First-principles data

MgNi4Ga3 (R-3m) | r2SCAN | unit-cell edge length a 4.106 Å | cell parameter along the c axis 20.15 Å | D_calc 7.928 g/cm^3 | average nearest-neighbor distance ⟨d_NN⟩ 2.449 Å | closest atom–atom distance 2.384 Å
SrCaMnSe3 (Cmcm), Ag substituting for Mn, 1 in 6 | PBEsol (remark: not the ground state) | total magnetization of the cell 24 Bohr magnetons | maximum local spin moment 4.007 Bohr magnetons
Ba2SrPd (Immm), (010) surface, 12.1 Å film | SG4 (remark: doubtful: it includes the strain energy of another functional's geometry) | γ_surf 0.40 J/m^2
SrY4Se5 (C2/m), (110) surface, 7.7 Å film | BEEF-vdW (remark: doubtful: it includes the strain energy of another functional's geometry) | γ_surf 0.88 J/m^2
Pd13Sn2 (P-1), neutral tin vacancy (V_{Sn}), supercell size: 30 atoms | PBEsol | average DOS within approximately ±0.4 eV of the Fermi level 1.209 states/eV per atom
Ta3Ru4Cu (Pmmm), neutral copper-on-tantalum antisite (Cu_{Ta}) (8-fold site), supercell size: 32 atoms | PBEsol | average DOS within approximately ±0.4 eV of the Fermi level 0.520 states/eV per atom
Li4CuNCl2(100) slab (Immm), 9.0 Å thick | HSEsol | calculated bandgap 0.60 eV
Ti3VC2P2 (P3m1), neutral phosphorus-on-carbon antisite (P_{C}) (next to 3 Ti and 3 V), supercell size: 32 atoms | SCAN+rVV10 | average DOS within approximately ±0.4 eV of the Fermi level 0.381 states/eV per atom
Cs2TlCl5 (I4mm), neutral thallium vacancy (V_{Tl}), supercell size: 32 atoms | DSH (remark: doubtful) | calculated widest band gap in the vicinity of the Fermi level 3.149 eV
CuBiSe2 (Pnma), tellurium-for-selenium substitution (Te_{Se}) (4-fold site), sublattice concentration 1/16 | r2SCAN | energy of substitution 0.40 eV
SrV4O10 (P-1), sodium-for-vanadium substitution (Na_{V}) (site 2 of 4), sublattice concentration 1/8 | r2SCAN (remark: doubtful) | total magnetization of the cell 0.000 Bohr magnetons | maximum local spin moment 0.886 Bohr magnetons
Co4Cu3(11-20) slab (R-3m), 4.9 Å thick | r2SCAN | electron work function 4.46 eV